Computed values

| compound | symmetry | system | method | remark | result |
|---|---|---|---|---|---|
| HfTiN2 | C2/m | (100) surface, 4.6 Å film | DFT (r2SCAN) | - | theoretical band gap 0.00 eV |
| Hf6PtSn | Pm-3 | Fe_Pt defect, 1 in 4 | MVS | - | density of states within about 0.4 eV of the Fermi level 0.905 states/eV per atom; spin polarisation near the Fermi level -7.96 %; largest spin moment on one atom 3.099 μB |
| NiSnO3 | R-3 | (0001) surface, 9.2 Å film | MACE-MPA-0 (machine-learned potential) | - | surface energy 1.60 J/m² |
| ScHf3Zn8 | P3m1 | neutral V_Hf defect (next to 4 Hf and 12 Zn), 36-atom cell, from the pure elements | SOGGA | doubtful: it includes the strain energy of another functional's geometry | defect formation energy 2.30 eV |
| MoPd4(10-11) | R-3m | 9.5 Å film | vdW-DF3-opt1 | doubtful | density of states within about 0.2 eV of the Fermi level 1.340 states/eV per atom |
| Cu6MoO8 | Pm-3 | - | PBEsol+DMFT | - | largest lasting moment of a d shell in the paramagnet 1.858 μB; largest instantaneous moment of a d shell 2.207 μB |
| V7Pt(100) | I4/mmm | 6.3 Å film | hybrid DFT (HSE06) | - | work function 4.81 eV |
| ordered SrYCuSe0.5S0.5Te2 | Amm2 | - | DFT (r2SCAN) | - | energy of formation -1.57 eV per atom |
| LiTlHgTe2(110) | C2/m | 8.6 Å film | DFT (r2SCAN) | - | surface energy 0.25 J/m² |
| Hf2N2O | I4/mmm | - | PBEsol0 | - | theoretical band gap 3.65 eV |
| D022 VPt3 | I4/mmm | (100) surface, 3.8 Å film | vdW-DF-cx | - | net moment 0.22 μB per atom |
| Sr2Ag4ZnAl3 | P-4m2 | neutral V_Sr defect, 40-atom cell | mBEEF | - | density of states within about 0.4 eV of the Fermi level 0.517 states/eV per atom |